DFT results

Task: estimate the r2SCAN meta-GGA result for B on N's site next to N on B's site in h-BN in P63/mmc (at the measured lattice, charge 0, C1 but nearly Cs symmetry, atom: the defect's B, with 2 N and 1 B as neighbours).
Answer: on-site force constant along the stiffest axis (all other atoms fixed) 75.0 eV/Å², middle eigenvalue of the on-site force-constant matrix with all other atoms held fixed 40.1 eV/Å² and self-force constant along the softest principal axis with the rest of the lattice frozen 8.50 eV/Å²

Q: What does r2SCAN meta-GGA give for a Ga atom (with a share of the trapped electrons; neighbours O at 1.89, 1.92 and 1.96 Å; nearest metal Zn at 2.56 Å; 1.62 Å from the defect) at an O vacancy (charge 0; the missing O was bonded to 1 Ga and 2 Zn; nearest metals Zn at 1.3 Å, Ga at 1.6 Å, Ga at 2.8 Å, Zn at 2.9 Å and Zn at 3.4 Å) in amorphous 1:3:6 indium-gallium-zinc oxide (remark: a learned potential made the glass)?
A: The change in s-orbital occupation in the atomic sphere relative to the same atom in the defect-free structure is 0.11.

Task: estimate the LAK on r²SCAN geometries result for a Zn atom (bonded to 5 O at 2.04 to 2.16 Å) in amorphous In-Ga-Zn oxide (In:Ga:Zn = 2:1:3) (defect-free, quenched sample 6) (remark: such values missed their lab check; a learned potential made the glass).
Answer: electric quadrupole interaction constant C_Q(⁶⁷Zn) 17.8 MHz

Task: estimate the B3LYP-D4/C-PCM with no outer waters result for the [MoO2(C6H4O2)(C6H5O2)(H2O)]⁻ anion in water (distorted octahedral, singlet, ligand bound by 3 phenolic O, protonated at phenolic O; ligand, in any protonation state: catecholate).
Answer: O–H distance for the bond involving the most positive hydrogen atom 0.970 Å, ZPE 569.7 kJ/mol and Mo coordination number 6

Q: What does HSE06 ΔSCF on r²SCAN+rVV10 geometries give for a Hf atom (in C4H12HfN2; bonded to 2 N, and to 3 O of the surface) of the adsorbed product of the step O-H* + O-Hf(NMe2)3* → (O)2Hf(NMe2)2* + HNMe2 (earlier: Hf(NMe2)4 binds at O-H and loses NMe2 as HNMe2) on InGaZnO4 (amorphous, 6.9 surface OH per nm²) (coverage 0.86 per nm²) (remark: not checked against measurements; one small patch, and a learned potential made the glass; the surface is metastable, as it has a lower form; the product may have lower forms; less sure for a transition metal in a compound)?
A: The Hf 4f7/2 binding energy shift relative to Hf bonded to 4 N in gas-phase Hf(NMe2)4 is -0.08 eV.

Task: estimate the r²SCAN+rVV10 result for AlN(0001) (0.75 ML OH and 0.25 ML H2O filling the Al top sites) + 6.0 HCl adsorbed per nm² (1.00 nm² cell) (remark: a rebuilt layer, which a real surface needn't reach; the polar slab has an unscreened field; the starting surface has a lower form).
Answer: Ev of the slab's upper half relative to E_vac -7.13 eV and local LUMO energy in the slab's upper half (vacuum level as zero) -2.80 eV

Task: estimate the harmonic transition-state theory on rev-vdW-DF2 result for the reaction Ti(HN(CH3)2)(N(CH3)2)(NH2)(Cp)* → Ti(N(CH3)2)(NH2)(Cp)* + HN(CH3)2* on N/Ti-terminated TiN(100) (remark: this method missed its lab check on barriers).
Answer: log10 k_fwd (s⁻¹) at 200 °C 9.6, log10 k_fwd (s⁻¹) at 300 °C 10.2, log10 k_fwd (s⁻¹) at 400 °C 10.6 and log10 of the backward rate constant in site⁻¹ s⁻¹ at 300 °C and unit coverages -3.2

Task: estimate the r2SCAN meta-GGA result for the rearranged defect that replaces one Si with N in orthorhombic PdSi (palladium silicide) in Pnma (remark: may depend on the cell's size).
Answer: distance from the N defect atom to the nearest Pd site of the perfect lattice 1.22 Å